Simulation summary

## antiferrodistortive strontium titanium trioxide, substitutional ruthenium on the titanium site (Ru_Ti), charge 0, spin 1, about C1 symmetry, nucleus: Sr with 12 O at 2.65 to 2.87 Å, 3.39 Å from the atom with the most spin
HSE results
remark: some of the distortion may be the host's own; the isotropic part lacks core polarization
isotropic ⁸⁷Sr hyperfine coupling constant: -0.34 MHz
axial hyperfine constant b(⁸⁷Sr) (with A∥ = a + 2b): -0.11 MHz

## monoclinic ZrO2 (P21/c), Si on Zr's site next to Sr on Zr's site, charge -1, spin 1/2, about C1 symmetry, nucleus: Sr with 8 O at 2.27 to 3.05 Å, part of the defect, 4.59 Å from the atom with the most spin
PBEsol on HSE06 geometries results
remark: this charge is never the stable one; the isotropic part lacks core polarization
isotropic ⁸⁷Sr hyperfine coupling constant: -2.62 MHz
axial hyperfine constant b(⁸⁷Sr) (with A∥ = a + 2b): -1.61 MHz

## hexagonal gallium mononitride, substitutional strontium on the gallium site (Sr_Ga), charge +1, spin 1, about Cs symmetry, nucleus: Sr with 5 N at 2.30 to 3.00 Å, part of the defect, 2.34 Å from the atom with the most spin
PBEsol on HSE06 geometries results
remark: rough, as it's sensitive to the k-mesh; the isotropic part lacks core polarization
isotropic ⁸⁷Sr hyperfine coupling constant: 13.2 MHz
axial hyperfine constant b(⁸⁷Sr) (with A∥ = a + 2b): -4.80 MHz

## ordered Hf0.5Zr0.5O2 (Pc), vacancy-strontium pair (V_O–Sr_Hf), polar orthorhombic phase, Hf and Zr in alternate (001) planes, charge +1, spin 1/2, on the O site with 2 Hf and 1 Zr at a mean 2.11 Å, about C1 symmetry, nucleus: Sr with 7 O at 2.30 to 2.72 Å, part of the defect, 2.65 Å from the atom with the most spin
DD-PBE0 on HSE06 geometries results
remark: this charge is never the stable one; the isotropic part lacks core polarization
isotropic ⁸⁷Sr hyperfine coupling constant: -1.99 MHz
axial hyperfine constant b(⁸⁷Sr) (with A∥ = a + 2b): -1.68 MHz

## baddeleyite-type hafnium(IV) oxide, tantalum-strontium pair (Ta_Hf–Sr_Hf), charge -2, spin 1/2, about C1 symmetry, nucleus: Sr with 7 O at 2.28 to 2.47 Å, part of the defect, 3.32 Å from the atom with the most spin
r2SCAN on HSE06 geometries results
remark: the isotropic part lacks core polarization
isotropic ⁸⁷Sr hyperfine coupling constant: 0.15 MHz
axial hyperfine constant b(⁸⁷Sr) (with A∥ = a + 2b): -0.10 MHz